Task: estimate the GGA-PBEsol result for an antimony dopant on a silicon site (Sb(Si)) (site 2 of 3) in Fe11Si5 [Pm-3m] (dopant: Sb, 20%).
Answer: density of states within about 0.4 eV of the Fermi level 0.830 states/eV per atom, spin polarisation near the Fermi level 20.52 %, net spin moment of the cell 13.57 μB and largest spin moment on one atom 2.689 μB